Simulation summary

H-covered 4H-SiC(0001) with bilayer steps, reaction SiCl2(g) + H* → SiHCl2* (insertion in a surface bond) at a surface C atom at a step's edge, 2.62 nm² cell by r2SCAN+rVV10 => Si–C distance for the bond formed in the reaction, in the product 1.90 Å, Si–H distance for the bond formed in the reaction, in the product 1.46 Å